r²SCAN and r²SCAN+rVV10 gives As1 P3 in No. 8 a high-frequency relative permittivity of 9.29, an ionic dielectric constant of 0.03, a refractive index of 3.05, an optical birefringence of 0.931, an optical reflectivity at photon energies below E<sub>g</sub> of 0.256 and an α<sub>e</sub> of 15.9 Å³ per formula unit.

r²SCAN+rVV10 gives CdS in Pmmn (at 300 K) a frequency below which phonons contribute 50% of κ<sub>L</sub> of 29 cm^-1 and a frequency below which phonons contribute 90% of κ<sub>L</sub> of 95 cm^-1.